We ran rSCAN on an ultrathin sheet of NbWMo₂S₅Se₃ (+2% biaxial strain in its plane) and found that its D(E) averaged from about 0.2 eV below to about 0.2 eV above EF is 0.262 states/eV per atom. When As₂SeTe₂ (space group C2/m) is calculated with MS2 (remark: doubtful: it includes the strain energy of another functional's geometry), the formation enthalpy is 0.02 eV/atom. We ran vdW-DF-cx on InGaP₂ (space group P3m1) (remark: doubtful: it includes the strain energy of another functional's geometry) and found that its formation enthalpy is -0.23 eV/atom. When HgPbSTe (space group R3m) (at 2 GPa) is calculated with PET-OMat-S (machine-learned potential), the volume per atom is 33.5 A^3/atom. When RhCo (space group R3̄m) is calculated with DFT (PBEsol), the formation enthalpy is 0.09 eV/atom. We ran DFT (PBE) on wurtzite MgO and found that its lowest ω_opt(Γ) (< 0 if imaginary) is 187.1 cm-1 and its average ε∞ is 2.982. In the lab, MgO (cubic, Fm-3m) shows an electronic permittivity of 2.964. When ReSTe (space group F-43m) (+1.5% biaxial strain in the (001) plane, other dimensions held) is calculated with DFT (PBE), the mean NN distance is 2.514 angstrom, the min. Te–1NN distance is 2.846 angstrom and the longest Te bond length in the first coordination shell is 2.859 angstrom. When Ag₂HfMoF₁₂ (space group Cmmm) (at 1.5 GPa) is calculated with rev-vdW-DF2 (remark: doubtful), the unit-cell edge length b is 7.000 angstrom, the c is 9.277 angstrom, the calculated density is 5.123 g/cm³ and the relative change in volume ΔV/V0 is -7.747 %. When Ga₂InBN₄ (space group Cm) is calculated with DFT (PBEsol), the avg. NN distance at the In site (4 neighbors) is 2.072 angstrom. When InGaSe₂ (space group P3m1) (-3% uniaxial strain along [11-20]) is calculated with HSE06@PBE, the theoretical band gap is 1.19 eV. When zinc-blende SiGe (space group F-43m) is calculated with DFT (PBE), the total-energy difference E − E_Cm is 5.76 meV per atom. We ran PET-MAD-S 1.6 (machine-learned potential) on In₂TeS (space group P2₁/m) and found that its formation enthalpy is -0.48 eV/atom.